When the Si vacancy in 3C-SiC (space group F-43m) (defect charge +2, concentration 1e20 cm⁻³, carrier-phonon scattering not included) is calculated with HSE06 (partly with r²SCAN force constants) + T-matrix and Boltzmann transport (remark: the same calculation in r2SCAN missed its lab check on dopants that give free carriers; the defect's scattering is probably a little low; may not be converged in the phonon mesh; the change in the bonds probably reaches beyond the atoms calculated; rough, as its electronic state depends on the k-points; a lower structure may have been missed; this charge state may not be the stable one), the lattice thermal conductivity κL at 200 K is 239 W/(m K), the lattice thermal conductivity κL at 400 K is 149 W/(m K) and the lattice thermal conductivity κL at 600 K is 112 W/(m K).